PBEsol predicts that AlGaF6 [R-3] (remark: doubtful) has a CTE ∥ c at 300 K of 1.266 ppm/K. PBEsol gives rhombohedral tin monotelluride (remark: doubtful) a CTE ∥ c at 300 K of 19.16 ppm/K. Experiment gives SnTe (Fm-3m) a linear thermal expansion coefficient of 21.3 10⁻⁶/K (298 K). PBEsol predicts that ordered Hg0.5Zn0.5S [P3m1] (remark: doubtful) has a CTE ∥ c at 300 K of 1.967 ppm/K.